{"formula": "bare Mo(110) versus dried amorphous SiO2, with strained, exposed Si and 1.4 free OH per nm²", "case": "initial uptake of MoCl5 after the inhibitor aniline (100 Pa; a full layer wherever it stays), precursor gas at 10 Pa", "xc": "transition-state theory on rev-vdW-DF2//r2SCAN+rVV10 (no better than guessing on published processes)", "remark": "this method missed its lab check on sticking probabilities; first steps on ideal surfaces, not a film's selectivity; one patch of a glass that a learned potential made; the limits are for a further step that takes 1 s or no time; the slab has a lower form; this approach missed its lab check on selectivity; uptake on dried SiO2 is rough", "lower limit of log10 of the uptake rate on Mo(110) over that on dried SiO2 (250 °C)": -2.9, "lower limit of log10 of the uptake rate on Mo(110) over that on dried SiO2 (550 °C)": -3.6, "upper limit of log10 of the uptake rate on Mo(110) over that on dried SiO2 (250 °C)": 0.0, "upper limit of log10 of the uptake rate on Mo(110) over that on dried SiO2 (550 °C)": -2.0}